DFT results

bare TiN(100) slab, reaction SiC3H9* + Cl* → SiC2H6Cl* + CH3* at a full inhibitor layer of chlorotrimethylsilane (bound by SiMe3Cl → SiC3H9* + Cl*; 2.2 per nm²), 1.78 nm² cell | RPBE//r²SCAN+rVV10 (remark: r2SCAN+rVV10 missed its lab check on layers' densities and losses) | activation energy barrier: 0.97 eV
GaN(0001) with every outermost Ga atom capped, 75% by OH and 25% by H$_2$O, reaction Mo(CO)6 → Mo(CO)5* + CO, 1.05 nm² cell | ωB97M-V//r²SCAN+rVV10 (remark: r2SCAN+rVV10 missed its lab check on barriers; the polar slab has an unscreened field; the slab has a lower form) | E$_a$ from the adsorbed state: 1.33 eV | energy of the transition state with respect to the separated reactants: 0.89 eV
bare Ru(0001), reaction C2H5S* + H2O → C2H6S + OH* at a full inhibitor layer of diethyl sulfide (bound by Et2S → C2H5S* + C2H5*; 2.5 per nm²), 1.57 nm² cell | optB88-vdW//r²SCAN+rVV10 (remark: r2SCAN+rVV10 missed its lab check on layers' densities and losses; the reference surface relaxed to a lower form) | E$_a$ from the adsorbed state: 0.92 eV | energy of the transition state with respect to the separated reactants: 0.59 eV | reaction energy with the products still adsorbed, referenced to the separated reactants: 0.51 eV | reaction energy from the separated reactants to the separated products: 1.81 eV | by-product desorption energy: 1.30 eV
bare NiAl(110) slab, reaction [C6H6N]* + Ru(EtCp)2 → EtCp* + [C6H6N]Ru(EtCp) (Ru(EtCp)2 = bis(ethylcyclopentadienyl)ruthenium) at a full inhibitor layer of aniline (bound by aniline → C6H6N* + ½ H2; 4.3 per nm²), less one molecule per cell,, 0.92 nm² cell | r²SCAN+rVV10 (remark: not checked against measurements; a higher saddle may lie on the way; a lower path may exist; crowded by its periodic images; from a constrained structure, not a true saddle) | E$_a$ from the adsorbed state: 4.19 eV
amorphous HfO2 with 6.7 OH per nm², reaction C11H19O2* + H2O → Hthd + OH* at a full inhibitor layer of 2,2,6,6-tetramethyl-3,5-heptanedione (enol) (bound by Hthd + OH* → C11H19O2* + H2O; 1.7 per nm²), 1.19 nm² cell | r²SCAN+rVV10 (remark: this method missed its lab check on layers' densities and losses; crowded by its periodic images; one patch of a glass that a learned potential made) | E$_a$ from the adsorbed state: 1.85 eV | energy of the transition state with respect to the separated reactants: 0.69 eV
amorphous WO3 with 4.1 OH per nm² (a model of tungsten's native oxide), carrying the product of O-H* + Mo(NtBu)2(NMe2)2 → O-Mo(NtBu)2(NMe2)* + HNMe2, reaction Mo(NtBu)2(NMe2)* + H2 → MoH(NtBu)(NHtBu)(NMe2)*, 1.46 nm² cell | HSE06-D3(BJ)//r²SCAN+rVV10 (remark: not checked against measurements; one patch of a glass that a learned potential made; the precursor's own reaction is doubtful) | E$_a$ from the adsorbed state: 1.67 eV | energy of the transition state with respect to the separated reactants: 1.59 eV | reaction energy with the products still adsorbed, referenced to the separated reactants: -0.29 eV
α-cristobalite SiO2(101) with 4.9 single silanols per nm², reaction O-H* + HfCp(NMe2)3 → O-Hf(C5H5)(NMe2)2* + HNMe2 (HfCp(NMe2)3 = (cyclopentadienyl)tris(dimethylamido)hafnium), 1.63 nm² cell | HSE06-D3(BJ)//r²SCAN+rVV10 (remark: r2SCAN+rVV10 missed its lab check on barriers; a lower path may exist) | E$_a$ from the adsorbed state: 0.11 eV | energy of the transition state with respect to the separated reactants: -1.07 eV
bare β-Mo2N(001), reaction SiMe3(NMe2) → SiMe3* + NMe2* (SiMe3(NMe2) = (dimethylamino)trimethylsilane), 1.44 nm² cell | optB88-vdW//r²SCAN+rVV10 (remark: r2SCAN+rVV10 missed its lab check on barriers; its electronic state is in doubt; r2SCAN+rVV10's magnetism here may be an artefact; the path was followed in a higher electronic state; the slab has a lower form) | E$_a$ from the adsorbed state: 1.05 eV | energy of the transition state with respect to the separated reactants: -0.39 eV
OH-terminated wz-CoO(0001), 5.7 bridge-bonded OH per nm², a model for cobalt's native oxide, reaction Ru(acac)2(CO)2 → Ru(acac)(CO)2* + acac* (Ru(acac)2(CO)2 = bis(acetylacetonato)dicarbonylruthenium), 1.40 nm² cell | optB88-vdW//r²SCAN+rVV10 (remark: r2SCAN+rVV10 missed its lab check on barriers; a lower path may exist; a lower, reacted state exists; this method nearly closes the oxide's gap) | E$_a$ from the adsorbed state: 1.21 eV
bare Ge(100), with buckled dimers (p(2×2)), reaction PH2(tBu) → PH(tBu)* + H* (PH2(tBu) = (tert-butyl)phosphine), 1.28 nm² cell | r²SCAN+rVV10 (remark: this method missed its lab check on barriers; a lower path may exist) | E$_a$ from the adsorbed state: 0.88 eV | energy of the transition state with respect to the separated reactants: -0.66 eV
Mo(110), with half a layer of O in threefold hollows (2×1), reaction C4H9S* → C4H8 + S* + H* at a full inhibitor layer of butanethiol (bound by BuSH → C4H9S* + ½ H2; 5.0 per nm²), 1.82 nm² cell | rev-vdW-DF2//r²SCAN+rVV10 (remark: r2SCAN+rVV10 missed its lab check on layers' densities and losses) | activation energy barrier: 1.32 eV | ΔE$_{rxn}$ (adsorbed products): 0.32 eV | reaction energy to the separated products: 0.98 eV | by-product desorption energy: 0.66 eV
hydroxylated rutile SnO$_2$(110) (4.7 terminal and 4.7 bridging OH per nm²), reaction Ru(dmbd)(CO)3 → Ru(dmbd)(CO)2* + CO (Ru(dmbd)(CO)3 = tricarbonyl(2,3-dimethylbutadiene)ruthenium), 1.29 nm² cell | optB88-vdW//r²SCAN+rVV10 (remark: r2SCAN+rVV10 missed its lab check on barriers; sensitive to the slab's thickness) | E$_a$ from the adsorbed state: 1.21 eV | energy of the transition state with respect to the separated reactants: 0.43 eV